Task: estimate the PBEsol result for vacancy-ordered double perovskite rubidium hexabromostannate (on the lattice of Cs2SnBr6) (remark: doubtful).
Answer: mean electronic relative permittivity 3.440 and long-wavelength refractive index (mean over directions) 1.855

Q: What does PBE give for NaMgAs in P4/nmm (remark: doubtful)?
A: The mean electronic relative permittivity is 8.534.

Task: estimate the PBEsol result for CdCaF4 in Cmmm, No. 65.
Answer: mean electronic relative permittivity 2.333

Task: estimate the PBEsol result for CaMgGe in F-43m, No. 216 (remark: doubtful).
Answer: mean electronic relative permittivity 13.37 and long-wavelength refractive index (mean over directions) 3.657

Task: estimate the PBEsol result for CdZnIn4O8 in F-43m (remark: doubtful).
Answer: mean electronic relative permittivity 4.927 and long-wavelength refractive index (mean over directions) 2.220

Task: estimate the PBE result for In3ScAl2N6 in P31m (remark: doubtful).
Answer: mean electronic relative permittivity 6.479 and long-wavelength refractive index (mean over directions) 2.545

Task: estimate the AM05 result for NaH in Fm-3m.
Answer: mean electronic relative permittivity 3.216, long-wavelength refractive index (mean over directions) 1.793 and birefringence (extraordinary less ordinary index) 0.000
As measured, NaH (Fm-3m) has a refractive index of 1.47 (at 589 nm, 298 K).

Task: estimate the PBE result for CdZnTe2 in P-4m2, No. 115 (remark: doubtful).
Answer: mean electronic relative permittivity 9.346 and long-wavelength refractive index (mean over directions) 3.057